PET-OMat-S (machine-learned potential) predicts that VNbSiN [R3m] (3 GPa) has a volume of 12.6 Å³/atom.